DFT results

crystal	symmetry	theory	difference between the direct and fundamental band gaps (HSE06+SOC) [eV]	HSE06 band gap reduction due to spin-orbit coupling [eV]
InSe	P-3m1, no. 164	HSE06 with spin-orbit coupling	0.00	0.03